First-principles data

At the GGA-PBE level, PdCa₂O₂Cl₂ [#139] (on the lattice of Ca2CuO2Cl2) shows a computed band gap Eg of 0.00 eV.
At the LAK level, TaLaBa₂O₆ [#123] shows an E_f of -3.19 eV/atom.
According to GW (G₀W₀@PBE), NaK₂AsCl₆ [#225] (at 1 GPa) has a computed band gap Eg of 4.91 eV.
At the GGA-PBEsol level, LiBiSn2O6 [R3] shows a hole effective mass mh* harmonically averaged over directions of 1.676 m_0.
According to r²SCAN, 3C-aluminium nitride has an isotropic Poisson ratio (VRH) of 0.240, an estimated Vickers hardness (empirical correlation) of 20.23 GPa, an isotropic aggregate VP of 10.94 km s⁻¹, a vt (polycrystal) of 6.402 km s⁻¹ and a ΘD (elastic) of 967.9 K. When AlN (P63mc) is measured, the Poisson's ratio is 0.24 (ceramic, 298 K, hot-pressed) and the longitudinal speed of sound is 10.45 km/s (ceramic, sintered, 1-2% porosity, typical value). When AlN (wurtzite, P63mc) is measured, the Vickers hardness is 1230 kgf/mm², the transverse speed of sound is 6333 m/s and the Debye temperature is 1150 K.
According to SevenNet-l3i5 (machine-learned potential), MnNa₂N₂ [#164] (remark: without LO-TO splitting) has a highest-frequency Γ mode without LO–TO splitting of 552 cm⁻¹.
According to GGA-PBEsol, LiBiHf2O6 [I-42m] (at 16 GPa) has a conduction-band effective mass of 0.42 m_0.
At the GGA-PBEsol level, ScPb3B3 [R3m] (on the lattice of ScGa3B3) shows an electronic density of states near the Fermi level (within about 0.2 eV) of 0.633 states/eV per atom.
At the GGA-PBE level, Ti₂Zr₃HfN₆ [#38] (-3% biaxial strain in the (001) plane) (remark: doubtful) shows an electronic density of states near the Fermi level (within about 0.4 eV) of 0.346 states/eV per atom.
According to LAK, Ti₂SiGeO₈ [#44] has a hole effective mass mh* harmonically averaged over directions of 1.627 m_0.
According to LDA, ordered Mg₀.₅Zn₀.₅O [#12] (remark: doubtful) has a hole effective mass mh* harmonically averaged over directions of 0.941 m_0.
At the vdW-DF-C09 level, ZrHf₂Y [#187] (remark: without LO-TO splitting) shows a highest-frequency Γ mode without LO–TO splitting of 159 cm⁻¹.